DFT results

- gaseous sulfur tetrafluoride (SF4), F atom (bonded to S; F-S 1.56 Å; one of 2 alike), isolated molecule: r²SCAN on r²SCAN+rVV10 geometries Bader charge of F (ground state) -0.67 e, Bader charge of F (with the core hole, counting its charge) 0.05 e
- the gas-phase ion-pair formation e⁻ + SiHBr → SiBr⁺ + H⁻ + e⁻: PBE0-D3(BJ)//ωB97X-D3(BJ) (remark: not checked against measurements) thermochemical threshold energy at 0 K 9.73 eV